First-principles data

Compound  Symmetry  Case  Theory  Result
RhPO4  Cmcm  (112) surface  DFT (r2SCAN)  E_surf 1.33 J/m2
Sc₂TcCo  Fm3̄m, cubic  -  r²SCAN+rVV10  bulk modulus 114 GPa
LuNbO₃  P2₁, monoclinic  -  r²SCAN+rVV10  net magnetic moment μ 0.00 Bohr magnetons per atom
LiAl(CN2)2  P42/nnm  -  B3LYP  enthalpy of formation -0.62 eV/atom